Computed values

Calculations on rhombohedral Al₂Co₃Mo₃ (R32, rhombohedral) (under 12 GPa pressure) with DFT-PBEsol yield a density of states within about 0.2 eV of the Fermi level of 0.815 states/eV per atom.
With DFT-PBEsol, we obtain for orthorhombic PdSr₃Ba₂ (Immm, orthorhombic) (-2.4% biaxial (001) strain at constant perpendicular cell length) a density of states within about 0.2 eV of the Fermi level of 0.946 states/eV per atom, an energy relative to the unstrained cell of 6.620 meV/atom and a mean in-plane stress, positive in tension of -0.997 GPa.
Calculations on tetragonal AuMgBa (P4/nmm, tetragonal) with DFT-HSE06 yield a density of states within about 0.2 eV of the Fermi level of 0.669 states/eV per atom.
Calculations on Al3Sn (Pm-3m) with vdW-DF2 yield a density of states within about 0.2 eV of the Fermi level of 0.449 states/eV per atom.
With HSEsol, we obtain for rhombohedral InGa₄PBi₄ (R3m, rhombohedral) a density of states within about 0.2 eV of the Fermi level of 0.078 states/eV per atom.
With DFT-HSE06, we obtain for SnSTe (C2/m) (-0.8% biaxial strain in the (100) plane) a density of states within about 0.2 eV of the Fermi level of 0.130 states/eV per atom.
With revTPSS, we obtain for MgYScPt2 (I-4m2) (+1% biaxial strain in the (001) plane) a density of states within about 0.2 eV of the Fermi level of 0.723 states/eV per atom.
Calculations on VW3N4 (Amm2) with DFT-PBEsol yield a density of states within about 0.2 eV of the Fermi level of 0.495 states/eV per atom, a shear modulus (Hill average) of 218.5 GPa, a Young's modulus (Hill average) of 552.9 GPa, a Poisson's ratio (Hill average) of 0.265, a longitudinal speed of sound in a polycrystal of 6.953 km/s and a transverse speed of sound in a polycrystal of 3.930 km/s.
Calculations on tetragonal Pb₂NiRhCa (I4̄m2, tetragonal) with SOGGA yield a density of states within about 0.2 eV of the Fermi level of 0.571 states/eV per atom.
Calculations on monoclinic Sn₂Pd₂Sr (C2/m, monoclinic) with r²SCAN+SOC yield a density of states within about 0.2 eV of the Fermi level of 0.430 states/eV per atom.
Calculations on Ta3TiW4 (P4/mmm) with WC yield a density of states within about 0.2 eV of the Fermi level of 0.975 states/eV per atom.
Calculations on InGa2BSb4 (R3m) with DFT-PBEsol yield a density of states within about 0.2 eV of the Fermi level of 0.090 states/eV per atom, a shear modulus (Hill average) of 29.09 GPa, a Young's modulus (Hill average) of 74.18 GPa, an elastic constant C11 of 91.01 GPa, an elastic constant C12 of 35.69 GPa and an elastic constant C13 of 30.79 GPa.
With LAK, we obtain for rhombohedral AlGa₂Tl₂Sb₅ (R3m, rhombohedral) a density of states within about 0.2 eV of the Fermi level of 0.035 states/eV per atom.
With DFT-HSE06, we obtain for hexagonal Au₂Nb (P6/mmm, hexagonal) (under 12 GPa pressure) a density of states within about 0.2 eV of the Fermi level of 0.213 states/eV per atom and a mean Fermi velocity of 7.854 10⁵ m/s.
With DFT (LDA), we obtain for tetragonal Au₂IrZn₃ (P4/mmm, tetragonal) a density of states within about 0.2 eV of the Fermi level of 0.247 states/eV per atom.
Calculations on InAl3N3Sb (Pm) (on the lattice of InAl3N3As) with DFT-r2SCAN yield a density of states within about 0.2 eV of the Fermi level of 0.121 states/eV per atom.